Simulation summary

[PBE0-D3(BJ)/SMD//B3LYP-D4 with no outer waters] [Co(H2O)6]³⁺ + C3H4N2 ⇌ [Co(C3H4N2)(H2O)5]³⁺ + H2O in water, ligand, in any protonation state: imidazole (remark: the same calculation in ωB97M-V/SMD missed its lab check; the method's mean absolute error on like measurements is 10.0 log units; a species may have a lower form): base-10 logarithm of the binding constant K at 25 °C = 11.1
[PBE0-D3(BJ)/SMD//B3LYP-D4 with no outer waters] the aqueous equilibrium [Pb(CH2N5)(H2O)4]⁺ + CH2N5⁻ ⇌ [Pb(CH2N5)2(H2O)3] + H2O, ligand, in any protonation state: 5-aminotetrazolate (remark: the same calculation in ωB97M-V/SMD missed its lab check; the method's mean absolute error on like measurements is 10.0 log units): base-10 logarithm of the binding constant K at 25 °C = 2.4
[LC-ωPBE-D3(BJ)/SMD//B3LYP-D4 with no outer waters] ligand exchange reaction [Ti(H2O)6]³⁺ + C2H4NO2⁻ → [Ti(C2H5NO2)(OH)(H2O)4]²⁺ + H2O in water, ligand, in any protonation state: glycinate (remark: the same calculation in ωB97M-V/SMD missed its lab check; the method's mean absolute error on like measurements is 10.4 log units): base-10 logarithm of the binding constant K at 25 °C = 22.5
[PBE0-D3(BJ)/SMD//B3LYP-D4 with no outer waters] equilibrium [Al(C6H4O2)2(H2O)2]⁻ + C6H4O2²⁻ ⇌ [Al(C6H4O2)3]³⁻ + 2 H2O in aqueous solution, ligand, in any protonation state: catecholate (remark: the same calculation in ωB97M-V/SMD missed its lab check; the method's mean absolute error on like measurements is 10.0 log units): base-10 logarithm of the binding constant K at 25 °C = 20.6
[ωB97M-V/SMD//B3LYP-D4 with 12 explicit outer waters] the aqueous equilibrium [Fe(H2O)6]³⁺ + C7H5O2⁻ ⇌ [Fe(C7H5O2)(H2O)5]²⁺ + H2O, ligand, in any protonation state: benzoate (remark: this method missed its lab check; the method's mean absolute error on like measurements is 2.5 log units): base-10 logarithm of the binding constant K at 25 °C = 6.8, standard reaction Gibbs energy at 25 °C = -38.6 kJ mol⁻¹
[PBE0-D3(BJ)/SMD//B3LYP-D4 with no outer waters] aqueous equilibrium [ScCl(H2O)5]²⁺ + Cl⁻ ⇌ [ScCl2(H2O)5]⁺ (remark: the same calculation in ωB97M-V/SMD missed its lab check; the method's mean absolute error on like measurements is 10.0 log units): base-10 logarithm of the binding constant K at 25 °C = 4.9
[r2SCAN-D4/SMD//B3LYP-D4 with no outer waters] the aqueous equilibrium [Y(H2O)8]³⁺ + C10H12N2O8⁴⁻ ⇌ [Y(C10H12N2O8)(H2O)2]⁻ + 6 H2O, ligand, in any protonation state: ethylenediaminetetraacetate (remark: the same calculation in ωB97M-V/SMD missed its lab check; the method's mean absolute error on like measurements is 10.1 log units): base-10 logarithm of the binding constant K at 25 °C = 47.7
[r2SCAN-D4/SMD//B3LYP-D4 with 12 explicit outer waters] formation of [Ag(C2H3N3)2]⁺ from [Ag(C2H3N3)(H2O)2]⁺ and C2H3N3 in water with loss of 2 H2O, ligand, in any protonation state: 1,2,4-triazole (remark: the same calculation in ωB97M-V/SMD missed its lab check; the method's mean absolute error on like measurements is 2.9 log units): base-10 logarithm of the binding constant K at 25 °C = 4.2
[PBE0-D3(BJ)/SMD//B3LYP-D4 with 12 explicit outer waters] aqueous-phase ligand substitution [Fe(C5H7O2)(H2O)4]²⁺ + C5H7O2⁻ → [Fe(C5H7O2)2(H2O)2]⁺ + 2 H2O, ligand, in any protonation state: acetylacetonate (remark: the same calculation in ωB97M-V/SMD missed its lab check; the method's mean absolute error on like measurements is 3.3 log units): base-10 logarithm of the binding constant K at 25 °C = 11.6
[r2SCAN-D4/SMD//B3LYP-D4 with no outer waters] aqueous complexation of [Ga(H2O)6]³⁺ with the dianion C8H4O4²⁻ yielding [Ga(C8H4O4)(H2O)4]⁺ plus 2 H2O, ligand, in any protonation state: phthalate (remark: the same calculation in ωB97M-V/SMD missed its lab check; the method's mean absolute error on like measurements is 10.1 log units): base-10 logarithm of the binding constant K at 25 °C = 20.8
[ωB97M-V/SMD//B3LYP-D4 with no outer waters] aqueous-phase conversion of [Y(H2O)8]³⁺ to [YBr(H2O)7]²⁺ by coordination of Br⁻ and loss of H2O (remark: this method missed its lab check; the method's mean absolute error on like measurements is 9.3 log units): base-10 logarithm of the binding constant K at 25 °C = 2.3, standard reaction Gibbs energy at 25 °C = -13.4 kJ mol⁻¹
[LC-ωPBE-D3(BJ)/SMD//B3LYP-D4 with no outer waters] the aqueous equilibrium [Cu(H2O)6]²⁺ + C6H15NO3 ⇌ [Cu(C6H15NO3)(H2O)]²⁺ + 5 H2O, ligand, in any protonation state: triethanolamine (remark: the same calculation in ωB97M-V/SMD missed its lab check; the method's mean absolute error on like measurements is 10.4 log units; a structure keeps a stray imaginary mode): base-10 logarithm of the binding constant K at 25 °C = 18.8